DFT results

With DFT-r2SCAN, we obtain for an O atom (bonded to 1 In and 2 Ga; 2.31 Å from the defect) at an O vacancy holding two H (charge +2; as one H on metal and a hydroxyl; the missing O was bonded to 1 In and 2 Ga; nearest metals Ga at 1.8 Å, Ga at 1.9 Å, In at 2.4 Å, Ga at 3.4 Å and In at 3.8 Å) in amorphous indium-gallium oxide (1:1 In:Ga) (remark: not checked against measurements; a learned potential made the glass; without the cell's charged background, about 0.2 eV higher per unit of positive charge; with the core hole its sign may differ) an initial-state chemical shift of the O 1s binding energy from its mean in the defect-free film of 0.46 eV and an initial-state ΔBE(O 1s) vs. the same atom without the defect of 0.66 eV.

Calculations on an O atom (bonded to 2 Ga and 2 Zn; 3.71 Å from the defect) at interstitial H (charge -1; as a hydroxyl; nearest metals Ga at 2.4 Å, In at 2.5 Å, In at 2.6 Å, In at 2.8 Å and Ga at 3.0 Å) in reduced-density amorphous InGaZnO4 (ρ = 4.75 g cm⁻³) with DFT-r2SCAN (remark: not checked against measurements; a learned potential made the glass; it may ionize in a larger cell; metals trap two of the electrons, and in HSE06 such forms are almost never as stable as charge +1; without the cell's charged background, about 0.2 eV higher per unit of positive charge; with the core hole its sign may differ) yield an initial-state chemical shift of the O 1s binding energy from its mean in the defect-free film of -0.04 eV and an initial-state ΔBE(O 1s) vs. the same atom without the defect of -0.10 eV.

Calculations on an O atom (bonded to 4 In; 3.70 Å from the defect) at an O vacancy holding two H (charge +2; as one H on metal and a hydroxyl; the missing O was bonded to 4 In; nearest metals In at 2.1 Å, In at 2.2 Å, In at 2.3 Å, In at 2.3 Å and In at 3.4 Å) in amorphous In-Ga-Zn oxide (In:Ga:Zn = 10:1:1) with DFT-r2SCAN (remark: not checked against measurements; a learned potential made the glass; without the cell's charged background, about 0.2 eV higher per unit of positive charge; with the core hole its sign may differ) yield an initial-state chemical shift of the O 1s binding energy from its mean in the defect-free film of -0.09 eV and an initial-state ΔBE(O 1s) vs. the same atom without the defect of -0.06 eV.

Calculations on an O atom (bonded to 4 In; 3.50 Å from the defect) at interstitial H (charge +1; as a hydroxyl; nearest metals In at 2.5 Å, Ga at 2.6 Å, In at 2.7 Å, In at 2.7 Å and In at 2.8 Å) in amorphous In-Ga-Zn oxide (In:Ga:Zn = 3:1:1) with DFT-r2SCAN (remark: not checked against measurements; a learned potential made the glass; without the cell's charged background, about 0.2 eV higher per unit of positive charge; with the core hole its sign may differ) yield an initial-state chemical shift of the O 1s binding energy from its mean in the defect-free film of -0.45 eV and an initial-state ΔBE(O 1s) vs. the same atom without the defect of 0.07 eV.

With DFT-r2SCAN, we obtain for an O atom (bonded to 2 In and 2 Zn; 2.44 Å from the defect) at interstitial H (charge -1; as a hydroxyl; nearest metals In at 2.5 Å, Zn at 2.6 Å, Ga at 2.6 Å, In at 2.6 Å and In at 3.0 Å) in amorphous In-Ga-Zn-O (In:Ga:Zn = 2:1:1) (remark: not checked against measurements; a learned potential made the glass; it may ionize in a larger cell; metals trap two of the electrons, and in HSE06 such forms are almost never as stable as charge +1; includes a lasting rearrangement of the glass; without the cell's charged background, about 0.2 eV higher per unit of positive charge; with the core hole its sign may differ) an initial-state chemical shift of the O 1s binding energy from its mean in the defect-free film of -0.13 eV and an initial-state ΔBE(O 1s) vs. the same atom without the defect of -0.18 eV.

With DFT-r2SCAN, we obtain for an O atom (bonded to 4 In; 3.88 Å from the defect) (the lower in shift of 2 such) at interstitial H (charge -1; as a hydroxyl; nearest metals In at 2.6 Å, In at 2.7 Å, In at 2.8 Å, In at 2.9 Å and In at 3.0 Å) in amorphous-phase In2O3 (remark: not checked against measurements; a learned potential made the glass; metals trap two of the electrons, and in HSE06 such forms are almost never as stable as charge +1; includes a lasting rearrangement of the glass; without the cell's charged background, about 0.2 eV higher per unit of positive charge; with the core hole its sign may differ) an initial-state chemical shift of the O 1s binding energy from its mean in the defect-free film of -0.05 eV and an initial-state ΔBE(O 1s) vs. the same atom without the defect of -0.19 eV.

With DFT-r2SCAN, we obtain for an O atom (bonded to 2 In, 1 Ga and 1 Zn; 2.67 Å from the defect) at an O vacancy holding two H (charge +2; as one H on metal and a hydroxyl; the missing O was bonded to 4 In; nearest metals In at 2.0 Å, In at 2.2 Å, In at 2.3 Å, In at 2.5 Å and Ga at 3.5 Å) in amorphous In-Ga-Zn oxide (In:Ga:Zn = 3:1:2) (remark: not checked against measurements; a learned potential made the glass; includes a lasting rearrangement of the glass; without the cell's charged background, about 0.2 eV higher per unit of positive charge; with the core hole its sign may differ) an initial-state chemical shift of the O 1s binding energy from its mean in the defect-free film of 0.08 eV and an initial-state ΔBE(O 1s) vs. the same atom without the defect of 0.01 eV.

With DFT-r2SCAN, we obtain for an O atom (bonded to 4 Zn; 3.44 Å from the defect) at interstitial H (charge +1; as a hydroxyl; nearest metals Ga at 2.4 Å, Zn at 2.5 Å, Zn at 2.6 Å, Ga at 2.8 Å and Zn at 3.1 Å) in amorphous Ga-Zn oxide (Ga:Zn = 1:2) (remark: not checked against measurements; a learned potential made the glass; without the cell's charged background, about 0.2 eV higher per unit of positive charge; with the core hole its sign may differ) an initial-state chemical shift of the O 1s binding energy from its mean in the defect-free film of 0.11 eV and an initial-state ΔBE(O 1s) vs. the same atom without the defect of 0.02 eV.

With DFT-r2SCAN, we obtain for an O atom (bonded to 3 Ga; 3.43 Å from the defect) at an O vacancy (charge +2; the missing O was bonded to 2 Ga; nearest metals Ga at 2.4 Å, Ga at 2.7 Å, Ga at 3.0 Å, Ga at 3.3 Å and Ga at 3.5 Å) in amorphous-phase Ga2O3 (remark: not checked against measurements; a learned potential made the glass; without the cell's charged background, about 0.2 eV higher per unit of positive charge; with the core hole its sign may differ) an initial-state chemical shift of the O 1s binding energy from its mean in the defect-free film of 0.08 eV and an initial-state ΔBE(O 1s) vs. the same atom without the defect of 0.02 eV.

With DFT-r2SCAN, we obtain for an O atom (neighbours In at 2.11 Å (which has 6 O), In at 2.16 Å (6 O), In at 2.30 Å (5 O), In at 2.64 Å (6 O); 2.58 Å from the defect) at interstitial H (charge -1; as H on metal; nearest metals In at 1.8 Å, In at 2.2 Å, In at 2.5 Å, In at 3.0 Å and In at 3.1 Å) in amorphous indium-gallium oxide (3:1 In:Ga) (remark: not checked against measurements; a learned potential made the glass; usually not the lowest form at this charge; without the cell's charged background, about 0.2 eV higher per unit of positive charge; with the core hole its sign may differ) an initial-state chemical shift of the O 1s binding energy from its mean in the defect-free film of -0.50 eV and an initial-state ΔBE(O 1s) vs. the same atom without the defect of -0.44 eV.

With DFT-r2SCAN, we obtain for an O atom (bonded to 1 In and 3 Zn; 3.35 Å from the defect) at interstitial H (charge +1; as a hydroxyl; nearest metals Zn at 2.4 Å, Zn at 2.4 Å, In at 2.5 Å, Zn at 2.8 Å and In at 2.9 Å) in amorphous In-Ga-Zn-O (In:Ga:Zn = 5:1:6) (remark: not checked against measurements; a learned potential made the glass; without the cell's charged background, about 0.2 eV higher per unit of positive charge; with the core hole its sign may differ) an initial-state chemical shift of the O 1s binding energy from its mean in the defect-free film of -0.07 eV and an initial-state ΔBE(O 1s) vs. the same atom without the defect of 0.12 eV.

With DFT-r2SCAN, we obtain for an O atom (bonded to 2 In, 1 Ga and 1 Zn; 2.69 Å from the defect) at interstitial H (charge -1; as H on metal; nearest metals Zn at 1.6 Å, Ga at 1.9 Å, Zn at 2.3 Å, Ga at 2.8 Å and Ga at 3.0 Å) in amorphous In-Ga-Zn oxide (In:Ga:Zn = 2:3:1) (remark: not checked against measurements; a learned potential made the glass; usually not the lowest form at this charge; without the cell's charged background, about 0.2 eV higher per unit of positive charge; with the core hole its sign may differ) an initial-state chemical shift of the O 1s binding energy from its mean in the defect-free film of -0.19 eV and an initial-state ΔBE(O 1s) vs. the same atom without the defect of -0.14 eV.